Calculated properties

Q: What does optB88-vdW//rev-vdW-DF2 give for adsorbed TiBr4 on Al-terminated Al3Ti(110) (remark: the same calculation in rev-vdW-DF2 missed its lab check on binding energies; the program warned about an electronic state)?
A: The Gibbs free energy change on adsorption (harmonic) at 200 °C and 10 Pa is -0.95 eV, the Gibbs free energy change on adsorption (harmonic) at 300 °C and 10 Pa is -0.68 eV and the Gibbs free energy change on adsorption (harmonic) at 400 °C and 10 Pa is -0.41 eV.

Task: estimate the rev-vdW-DF2 result for a single Cl adatom on bare tetragonal W2N(001), of the β-Mo2N type (remark: the surface is metastable, as it has a lower form).
Answer: nearest-neighbour distance to W at the saddle point for the most facile hop 2.43 Å, perpendicular height at the transition state for the most favourable hop, referenced to the clean surface's highest atom 1.97 Å, q_Bader at the saddle point of the easiest hop -0.61 e and absolute Hirshfeld spin moment of the adatom at the saddle point of the easiest hop 0.00 μB

Task: estimate the r2SCAN result for AlN (space group P6_3mc) (wurtzite-type, stretched along [10-11] with transverse and shear stresses relaxed to zero).
Answer: [-12-10] lateral strain at a longitudinal tensile strain of 15% -1.7 %, [-12-10] lateral strain at a longitudinal tensile strain of 17.5% -1.7 %, [-12-10] lateral strain at a longitudinal tensile strain of 20% -1.6 %, [-12-10] lateral strain at a longitudinal tensile strain of 20.6% -1.6 %, [-12-10] lateral strain at a longitudinal tensile strain of 21.2% -1.5 % and [-12-10] lateral strain at a longitudinal tensile strain of 21.9% -1.5 %

Task: estimate the r²SCAN on HSE06 geometries result for interstitial F next to interstitial H in wurtzite GaN (space group P63mc) (charge +1, spin 1/2, about C1 symmetry, nucleus: Ga with 4 N at 1.92 to 1.95 Å, 4.38 Å from the atom with the most spin) (remark: a lower, rearranged state exists; the isotropic part lacks core polarization; in a test radical the isotropic part was over 25% off the all-electron value).
Answer: ⁶⁹Ga isotropic hyperfine coupling 7.91 MHz and ⁶⁹Ga anisotropic hyperfine parameter b (A∥ = a + 2b) 2.52 MHz

Q: What does binary-encounter-Bethe (BEB) theory on Hartree-Fock orbitals with an ωB97M-V threshold give for gaseous InH(NH3) (name: amminehydridoindium) (remark: not checked against measurements)?
A: The 50 eV total electron ionisation (EI) cross-section is 8.29 Å², the 70 eV total electron ionisation (EI) cross-section is 8.46 Å², the 100 eV total electron ionisation (EI) cross-section is 8.06 Å², the 200 eV total electron ionisation (EI) cross-section is 6.39 Å², the 500 eV total electron ionisation (EI) cross-section is 3.84 Å² and the 1000 eV total electron ionisation (EI) cross-section is 2.37 Å².

Task: estimate the transition-state theory on rev-vdW-DF2//r²SCAN+rVV10 result for the reaction Ru(EtCp)2 → C14H17Ru* + H* (by C-H scission; Ru(EtCp)2 = bis(ethylcyclopentadienyl)ruthenium) at a full inhibitor layer of acetylacetone (enol) (bound by Hacac → C5H7O2* + ½ H2; 2.7 per nm²), less one molecule per cell, on bare W(110) (1.48 nm² cell, gas at 10 Pa) (remark: not checked against measurements; a spectator ligand has slipped on or left its metal; assumes that the H is carried off; with estimated vibrations).
Answer: log10(r_net / s⁻¹) per site at 150 °C, competing reactions neglected 4.2, log10(r_net / s⁻¹) per site at 250 °C, competing reactions neglected 4.1 and log10(r_net / s⁻¹) per site at 350 °C, competing reactions neglected 4.1

Q: What does TASK on r²SCAN geometries give for bulk GaN (P63mc) in which tellurium occupies 2.78% of the nitrogen positions (impurity density 1.2×10²¹ cm⁻³) (neutral dopants on a regular lattice, r2SCAN cell of the dopant-free crystal, SOC off) (remark: not checked against measurements)?
A: The host-core-aligned shift of the conduction band minimum (CBM) with doping is -0.093 eV, the Bloch character retained by the conduction band edge is 92 % and the percentage contribution of tellurium to the conduction band minimum (CBM) is 0.6 %.

Task: estimate the RPBE//rev-vdW-DF2 result for the reaction HI* + Cl* → HCl* + I* on Rh(111) (remark: not checked against measurements).
Answer: ΔEr (each adsorbed species calculated separately) -0.55 eV